DFT results

Calculations on a sheet of MnPd2O6 (P-31m) (1 layer) with HSE06 yield a CBM depth below vacuum of 6.0 eV.
With rVV10, we obtain for a two-dimensional crystal of HfTeHI (R3m) (thickness 1 layer) (remark: doubtful) a CBM depth below vacuum of 2.7 eV.
Calculations on a two-dimensional crystal of TaSe2H (R3m) (3 ML) with LDA (remark: doubtful) yield a CBM depth below vacuum of 4.1 eV.
Calculations on the (11-20) facet of CdGaSbTe (R3m) (6.6 Å thick) with HSE12s yield a CBM depth below vacuum of 4.2 eV.
With PBEsol, we obtain for the point defect V_Ga[0] (site 5 of 8) in a sheet of Ga4Te2SeS (supercell of 32 atoms) (remark: doubtful) a CBM depth below vacuum of 5.3 eV.
With HSE06+D3, we obtain for a sheet of HfSn2S3Se3 (R3) (2 layers) (remark: doubtful) a CBM depth below vacuum of 5.4 eV.
With BEEF-vdW, we obtain for the (010) facet of KCNSe (P2_1/c) (3.7 Å thick) a CBM depth below vacuum of 2.3 eV.
Calculations on the (100) facet of Cs2OsO2Cl4 (I4/mmm) (14.4 Å thick) with HSE06 yield a CBM depth below vacuum of 3.8 eV.
With HSE06, we obtain for the (100) facet of gamma-tellurium dioxide (6.4 Å thick) a CBM depth below vacuum of 3.5 eV.
With HSEsol, we obtain for the (001) facet of Pb4SnTe5 (I4/mmm) (16.0 Å thick) a CBM depth below vacuum of 3.7 eV.
With PBEsol, we obtain for the (010) facet of Ge3Si (P2_1/m) (H-passivated thin film, t = 11.8 Å) a CBM depth below vacuum of 3.5 eV.
Calculations on the (010) facet of LaTl5Te4 (C2/m) (9.2 Å thick) with HSE06 yield a CBM depth below vacuum of 3.0 eV.
With HISS, we obtain for the (10-10) facet of Cs2SnCl6 (cesium tin(IV) chloride) (P-3m1) (6.2 Å thick) a CBM depth below vacuum of 2.7 eV.
With WC, we obtain for the (010) facet of InAl2P3 (Cc) (11.9 Å thick) a CBM depth below vacuum of 4.1 eV.
With vdW-DF-C09, we obtain for the (100) facet of MgPb4Se5 (C2/m) (18.3 Å thick) a CBM depth below vacuum of 3.5 eV.
Calculations on the (100) surface of In5P3As2 (C2) (18.8 Å film) with optB86b-vdW yield a CBM depth below vacuum of 3.8 eV.
Calculations on the (110) facet of KTlCl2 (Fm-3m) (5.3 Å thick) with LDA yield a CBM depth below vacuum of 2.2 eV.
With LDA, we obtain for the (010) facet of Ga5P3As2 (Imm2) (9.8 Å thick) a CBM depth below vacuum of 4.3 eV.
With r2SCAN, we obtain for a two-dimensional crystal of VMoNbS6 (Cm) (thickness 1 layer) a CBM depth below vacuum of 5.9 eV.
With revTPSS, we obtain for the (110) surface of SrCaMgAsSb (Cmc21) (8.7 Å film) a CBM depth below vacuum of 2.1 eV.
Calculations on the (11-20) facet of YGaN2 (P3m1) (5.3 Å thick) with r2SCAN yield a CBM depth below vacuum of 2.5 eV.
Calculations on the (10-11) facet of SrTa2O6 (strontium metatantalate) (P-31m) (10.4 Å thick) with TM yield a CBM depth below vacuum of 2.8 eV.
With HLE16, we obtain for a sheet of SrS2O6 a CBM depth below vacuum of 3.9 eV.
Calculations on the (010) surface of CsAuClF2 (C2/m) (9.8 Å film) with SCAN+rVV10 yield a CBM depth below vacuum of 5.0 eV.